DFT results

According to MACE-MPA-0 (machine-learned potential), Ni₂GeNb (Pmmn, No. 59) has an energy of formation of -0.4 eV/atom.
According to r2SCAN+rVV10, HgZnO2 (P3m1) (remark: doubtful: it includes the strain energy of another functional's geometry) has an energy of formation of -0.9 eV/atom.
According to PBEsol, KLaSn₂O₆ (P4/mmm, No. 123) has an energy of formation of -2.2 eV/atom.
According to r2SCAN, SnO₂ (R32, No. 155) (remark: doubtful: it includes the strain energy of another functional's geometry) has an energy of formation of -1.4 eV/atom. In the lab, SnO2 (tetragonal, P42/mnm) shows a formation enthalpy of -580.7 kJ/mol (298 K).